PET-OMAD-S (machine-learned potential) run on tetragonal Au2Zn2In (I4/mmm, tetragonal), substitutional tin impurity at the indium site (SnIn), 1/5 substitution finished: ΔE_sub = 0.02 eV
MS-PBEl run on triclinic InAl3AsSb3 (P1, triclinic), substitutional selenium impurity at the arsenic site (SeAs), 1/4 substitution (remark: doubtful) finished: ΔE_sub = 0.54 eV
HSE run on A15 V3Ir (Pm-3n), Sn substituting for Ir, 1 in 8 finished: ΔE_sub = 2.79 eV
HSE run on tetragonal CaY2Cu (P4/mmm, tetragonal), substitutional gold impurity at the copper site (AuCu), 1/8 substitution finished: ΔE_sub = -1.37 eV